Simulation summary

crystal & space group & theory & heat of formation [eV/atom] \\
\hline
Cr$_{3}$Mn$_{3}$Zn$_{2}$C$_{2}$ & P4mm & PBE & 0.0 \\